At the PBEsol level, interstitial H at the Σ3 (112)[1-10] symmetric tilt grain boundary in fluorite CoSi2 (solute coverage of one atom per 1.04 nm²) (remark: not checked against measurements; the fracture surfaces are metastable) shows an effect of solute on work of separation, per solute atom, Rice-Wang (positive = cohesion-enhancing, negative = embrittling), ground-state solute site on either fracture surface of -0.83 eV.

According to PBEsol, Pt at the coincidence interface of Cu(111) with Ru(0001) (one solute atom per 0.72 nm², matched at 13:12 surface cells, rotated by 16.1°, Ru strained by -2.7% and -2.7%) (remark: the same calculation in r2SCAN missed its lab check; an idealized interface, with no sites tried inside the Ru; the conductor would break within itself first) has a ΔW_sep per solute atom (Rice-Wang), solute on the Ru fracture surface, negative for embrittlement of 1.16 eV.

According to r2SCAN, Cl at the Cu Σ11 (113) symmetric tilt GB with [11̄0] tilt axis (fcc) (solute coverage of one atom per 0.85 nm²) (remark: only its sign was checked against measurements) has a Rice-Wang strengthening energy per solute atom (positive = strengthening, negative = embrittling), solute left at its as-cleaved site of -3.33 eV and a change in ideal work of separation per area, solute remaining where cleavage leaves it of -0.63 J m⁻².

At the PBEsol level, the CoSi₂(111)/3C-SiC(111) coincidence interface (Si/Si termination) containing interstitial C (Γ = 1/1.10 atoms/nm², 9:13 interface supercell, twisted by 13.9°, SiC lattice strained 1.5% and 1.5%) (remark: the same calculation in r2SCAN missed its lab check; an idealized interface, with no sites tried inside the SiC; includes a transfer of charge that parted faces wouldn't have) shows an effect of solute on work of separation, per solute atom, Rice-Wang (positive = cohesion-enhancing, negative = embrittling), SiC-side fracture surface carrying the solute of -0.13 eV.

According to RPBE, magnesium at the coincidence interface joining Ru(0001) to β-Si₃N₄(0001) (Γ = 1/1.58 atoms/nm², 25:3 interface supercell, twisted by 30°, Si₃N₄ lattice strained 2.6% and 2.6%) (remark: the same calculation in r2SCAN missed its lab check; an idealized interface, with no sites tried inside the Si3N4) has a ΔW_sep per solute atom (Rice-Wang), solute on the Ru fracture surface, negative for embrittlement of -0.03 eV.

At the RPBE level, O at the Σ3 (111)[11̄0] symmetric tilt grain boundary of bcc Mo (solute coverage of one atom per 0.69 nm²) (remark: only its sign in r2SCAN was checked against measurements) shows an effect of solute on work of separation, per solute atom, Rice-Wang (positive = cohesion-enhancing, negative = embrittling), ground-state solute site on either fracture surface of -1.09 eV.

According to RPBE, the F interstitial at the coincidence-lattice interface between Al₃Sc(111) and Ru(0001) (one solute atom per 0.87 nm², with Ru strained 2.7% and 2.7% to fit a 3:13 surface-cell match at 16.1° rotation) (remark: the same calculation in r2SCAN missed its lab check; an idealized interface, with no sites tried inside the Ru; the conductor would break within itself first) has an effect of solute on work of separation, per solute atom, Rice-Wang (positive = cohesion-enhancing, negative = embrittling), Al₃Sc-side fracture surface carrying the solute of -1.71 eV.

At the RPBE level, interstitial F at the coincidence interface of C54 TiSi2(001) with Ta-terminated WC-type TaN(0001) (1 solute per 1.38 nm², 7:19 surface-cell coincidence, twist 4.2°, TaN strain -1.2% and -1.8%, axes set so that a < b < c) (remark: the same calculation in r2SCAN missed its lab check; an idealized interface, with no sites tried inside the TaN; the conductor would break within itself first) shows an effect of solute on work of separation, per solute atom, Rice-Wang (positive = cohesion-enhancing, negative = embrittling), TiSi₂-side fracture surface carrying the solute of -2.20 eV.

At the r2SCAN level, nitrogen impurity at the (202̄1)[12̄10] symmetric tilt boundary in hexagonal close-packed ruthenium (solute coverage of one atom per 0.72 nm²) (remark: only its sign was checked against measurements; the host has moments that may be an artifact) shows a Rice-Wang strengthening energy per solute atom (positive = strengthening, negative = embrittling), solute left at its as-cleaved site of -1.54 eV and a change in ideal work of separation per area, solute remaining where cleavage leaves it of -0.34 J m⁻².

At the r2SCAN level, S at the fcc Rh Σ7 (321)[1̄11] symmetric tilt GB (solute coverage of one atom per 0.81 nm²) (remark: only its sign was checked against measurements; a lower, rearranged form isn't counted; the host has moments that may be an artifact) shows a Rice-Wang strengthening energy per solute atom (positive = strengthening, negative = embrittling), solute left at its as-cleaved site of -1.94 eV and a change in ideal work of separation per area, solute remaining where cleavage leaves it of -0.38 J m⁻².

At the PBEsol level, Cl substituting for Si at the metastable form of the coincidence interface of tetragonal MoSi2(110) with O-terminated α-quartz SiO2(0001) (Γ = 1/1.59 atoms/nm², 9:7 interface supercell, twisted by 19°, SiO₂ lattice strained 4.4% and 4%) (remark: the same calculation in r2SCAN missed its lab check; an idealized interface, with no sites tried inside the SiO2; the partner has distorted; the clean interface may be only metastable; the conductor would break within itself first; the fracture surfaces are metastable; the bare oxygen-rich face may have a lower form) shows an effect of solute on work of separation, per solute atom, Rice-Wang (positive = cohesion-enhancing, negative = embrittling), MoSi₂-side fracture surface carrying the solute of -2.47 eV.

According to r2SCAN, interstitial hydrogen impurity at the Σ5 (310)[001] symmetric tilt grain boundary of CsCl-type RhAl (solute coverage of one atom per 0.84 nm²) (remark: not checked against measurements) has a Rice-Wang strengthening energy per solute atom (positive = strengthening, negative = embrittling), solute left at its as-cleaved site of -0.29 eV, a change in ideal work of separation per area, solute remaining where cleavage leaves it of -0.06 J m⁻² and an interstitial-solute surface segregation energy, bulk RhAl reference, as-cleaved solute position (negative for favorable segregation) of -1.76 eV.

At the r2SCAN level, interstitial N at the coincidence interface of Al3Sc(111) with Si-terminated 3C-SiC(111) (Γ = 1/1.16 atoms/nm², 4:13 interface supercell, twisted by 13.9°, SiC lattice strained 4.1% and 4.1%) (remark: this method missed its lab check; an idealized interface, with no sites tried inside the SiC; the conductor would break within itself first) shows an effect of solute on work of separation, per solute atom, Rice-Wang (positive = cohesion-enhancing, negative = embrittling), Al₃Sc-side fracture surface carrying the solute of 1.22 eV and a change in Griffith work of interfacial separation due to the solute, per unit area, solute on the Al₃Sc free surface after cleavage of 0.17 J m⁻².

According to RPBE, O at the coincidence interface of Ir(111) with Ti-terminated TiN(111) (one solute atom per 1.02 nm², matched at 16:13 surface cells, rotated by 13.9°, TiN strained by 0.8% and 0.8%) (remark: the same calculation in r2SCAN missed its lab check; an idealized interface, with no sites tried inside the TiN; the conductor would break within itself first) has an effect of solute on work of separation, per solute atom, Rice-Wang (positive = cohesion-enhancing, negative = embrittling), TiN-side fracture surface carrying the solute of -4.27 eV.

According to RPBE, molybdenum at the coincidence-lattice interface of copper (111) with the (0001) face of β-phase Si₃N₄ (Γ = 1/0.50 atoms/nm², 9:1 interface supercell, twisted by 0°, Si₃N₄ lattice strained -0.3% and -0.3%) (remark: the same calculation in r2SCAN missed its lab check; an idealized interface, with no sites tried inside the Si3N4; the conductor would break within itself first; the fracture surfaces are metastable; includes a transfer of charge that parted faces wouldn't have) has an effect of solute on work of separation, per solute atom, Rice-Wang (positive = cohesion-enhancing, negative = embrittling), Si₃N₄-side fracture surface carrying the solute of 0.08 eV.

At the PBEsol level, P replacing Al at the Σ3 (112) symmetric tilt boundary about [11̄0] in Cu3Au-type Al₃Sc (solute coverage of one atom per 1.64 nm²) (remark: not checked against measurements; the cut leaves faces that lie above the crystal's plain ones) shows an effect of solute on work of separation, per solute atom, Rice-Wang (positive = cohesion-enhancing, negative = embrittling), ground-state solute site on either fracture surface of -0.35 eV.